First-principles data

## monoclinic CaK3O8P2 in No. 12
r2SCAN results
cell volume per atom: 14.8 Å³ per atom